r2SCAN+SOC gives Ti3TaW4 (Cmm2) (remark: doubtful: it includes the strain energy of another functional's geometry) a ΔH_f of 0.01 eV/atom.
PET-OMAD-S+D3(BJ) (machine-learned potential) gives TaMoReS6 (Cm) a ΔH_f of -1.03 eV/atom.
SOGGA gives ordered Hf2.5Ti0.5MoN4 (P2/m) a ΔH_f of -1.56 eV/atom.
hybrid DFT (HSE06) gives NaPbIrH6 (F-43m) a ΔH_f of -0.22 eV/atom.
MS-B86bl predicts that V4MoIr5 (P4/mmm) (remark: doubtful: it includes the strain energy of another functional's geometry) has a ΔH_f of -0.51 eV/atom.
r2SCAN+SOC gives LiAuP2 (C2/m) (remark: doubtful: it includes the strain energy of another functional's geometry) a ΔH_f of -0.39 eV/atom.
r2SCAN+rVV10 gives PdNi2Ge2 (Pm) a ΔH_f of -0.30 eV/atom.
hybrid DFT (HSE06) predicts that Cd3ZnSTe3 (R3m) has a ΔH_f of -0.61 eV/atom.
DFT (r2SCAN) predicts that Cs3Bi2Cl9 (P321) (remark: doubtful: it includes the strain energy of another functional's geometry) has a ΔH_f of -1.72 eV/atom.
DFT (r2SCAN) predicts that Sr2Ag2In (C2/c) has a ΔH_f of -0.40 eV/atom.
DFT (r2SCAN) gives V2MoS6 (C2/m) (remark: doubtful: it includes the strain energy of another functional's geometry) a ΔH_f of -0.93 eV/atom.
hybrid DFT (HSE06) predicts that HfTe3Se (Ama2) has a ΔH_f of -0.66 eV/atom.
hybrid DFT (HSE06) predicts that AgCuSn (F-43m) (remark: doubtful: it includes the strain energy of another functional's geometry) has a ΔH_f of 0.07 eV/atom.
r2SCAN+D3(BJ) predicts that ordered BaAu3Si0.5Ge0.5 (P4mm) (remark: doubtful: it includes the strain energy of another functional's geometry) has a ΔH_f of -0.59 eV/atom.
r2SCAN+SOC gives Ti4Cu3 (P6/mmm) a ΔH_f of -0.07 eV/atom.
hybrid DFT (HSE06) gives Pt4CoNi3Ga4 (P-1) (remark: doubtful: it includes the strain energy of another functional's geometry) a ΔH_f of -0.63 eV/atom.